Computed values

crystal & case & functional & shortest bond length Ru-Ru [Å] & longest bond length Ru-Ru [Å] & bond length Ru-C (to the adsorbate) [Å] \\
\hline
clean Ru(0001) & surface Ru atom (bonded to 9 Ru, and to C of the adsorbate; 0.1 Å above the adsorbate-free surface's top heavy atom; one of 2 alike) beside intact adsorbed benzotriazole, coverage 0.99 per nm² & r2SCAN+rVV10 & 2.61 & 2.80 & 2.23 \\